Computed values

An O atom (bonded to 2 In and 2 Zn at 1.98 to 2.18 Å) in amorphous phase of In-Ga-Zn-O with 3:1:1 cation stoichiometry (undefected host, quenched structure no. 8) was studied in LAK on r2SCAN geometries (remark: such values missed their lab check; a learned potential made the glass), where its NQCC C_Q for ¹⁷O equals 1.64 MHz.

Within HSE06 on r2SCAN geometries, an O atom (bonded to 2 Ga and 1 Zn; 3.77 Å from the defect) at interstitial H (charge +1; as a hydroxyl; nearest metals Ga at 2.4 Å, Ga at 2.5 Å, Ga at 2.5 Å, Zn at 3.0 Å and Ga at 3.1 Å) in a-Ga-Zn-O (cation ratio Ga:Zn = 5:1) (remark: such values missed their lab check; a learned potential made the glass) is found to have a NQCC C_Q for ¹⁷O of 6.44 MHz.

An O atom (bonded to 3 Ga; 2.99 Å from the defect) at an O vacancy (charge 0; the missing O was bonded to 2 Ga and 1 Zn; nearest metals Zn at 1.3 Å, Ga at 1.6 Å, Ga at 2.8 Å, Ga at 3.2 Å and Ga at 3.5 Å) in a-Ga-Zn-O (cation ratio Ga:Zn = 2:1) was studied in LAK on r2SCAN geometries (remark: such values missed their lab check; a learned potential made the glass; includes a lasting rearrangement of the glass), where its NQCC C_Q for ¹⁷O equals 5.06 MHz.

An O atom (bonded to 1 In and 2 Ga; 3.33 Å from the defect) at an O vacancy with one H 4.6 Å away (charge +1; as H on metal; the missing O was bonded to 1 In and 3 Zn; the metals nearest to the vacant site are Zn at 1.9 Å, Zn at 2.3 Å, In at 2.6 Å, Zn at 2.9 Å and Ga at 3.2 Å) in a-InGaZnO4 obtained at a quenching rate of 270 K ps⁻¹ was studied in LAK on r2SCAN geometries (remark: such values missed their lab check; a learned potential made the glass; includes a lasting rearrangement of the glass), where its NQCC C_Q for ¹⁷O equals 4.58 MHz.

An O atom (bonded to 3 In and 1 Zn; 3.04 Å from the defect) at an O vacancy holding one H (charge +1; as H on metal; the missing O was bonded to 3 In; nearest metals In at 2.0 Å, In at 2.0 Å, In at 2.2 Å, Zn at 3.3 Å and In at 3.6 Å) in a-In-Zn-O (cation ratio In:Zn = 5:1) was studied in HSE06 on r2SCAN geometries (remark: such values missed their lab check; a learned potential made the glass), where its NQCC C_Q for ¹⁷O equals -3.31 MHz.

An O atom (bonded to 3 In; to 2 In and 1 Zn without the defect; 3.83 Å from the defect) at interstitial H (charge -1; as a hydroxyl; nearest metals Zn at 2.4 Å, Zn at 2.4 Å, In at 2.6 Å, In at 2.7 Å and Zn at 2.7 Å) in a-In-Zn-O (cation ratio In:Zn = 1:2) was studied in HSE06 on r2SCAN geometries (remark: such values missed their lab check; a learned potential made the glass; it may ionize in a larger cell; metals trap two of the electrons, and in HSE06 such forms are almost never as stable as charge +1; includes a lasting rearrangement of the glass), where its NQCC C_Q for ¹⁷O equals -6.24 MHz.

An O atom (bonded to 2 Ga and 1 Zn; to 1 Ga and 2 Zn without the defect; 2.22 Å from the defect) at an O vacancy (charge +2; the missing O was bonded to 2 Ga and 2 Zn; nearest metals Ga at 2.1 Å, Zn at 2.2 Å, Zn at 2.4 Å, Ga at 2.4 Å and Zn at 3.2 Å) in amorphous phase of In-Ga-Zn-O with 2:1:3 cation stoichiometry was studied in HSE06 on r2SCAN geometries (remark: such values missed their lab check; a learned potential made the glass), where its NQCC C_Q for ¹⁷O equals 5.45 MHz.

Within LAK on r2SCAN geometries, an O atom (bonded to 4 In and 1 Zn at 2.08 to 2.43 Å) in a-In-Zn-O (cation ratio In:Zn = 2:1) (undefected host, quenched structure no. 4) (remark: such values missed their lab check; a learned potential made the glass; the sign means little, as η is near 1) is found to have a NQCC C_Q for ¹⁷O of 1.71 MHz.